Calculated properties

Within DFT-r2SCAN, Al substituting for Ni at the coincidence interface of Si-terminated NiSi2(111) with O-terminated α-quartz SiO2(0001) (substituting on the most open Ni site, one solute atom per 0.88 nm², matched at 7:4 surface cells, rotated by 19.1°, SiO2 strained by 2.4% and 2.4%) (remark: not checked against measurements; an idealized interface, with no sites tried inside the SiO2; the partner has distorted) is found to have a segregation energy from a substitutional site in bulk NiSi2 (negative if bound) of -0.64 eV. Mn substituting for Si at the Σ5 (310)[001] symmetric tilt grain boundary in fluorite NiSi2 (substituting for Si 1.8 Å from the boundary plane, one solute atom per 0.92 nm²) was studied in DFT-r2SCAN (remark: not checked against measurements), where its segregation energy from a substitutional site in bulk NiSi2 (negative if bound) equals 0.29 eV.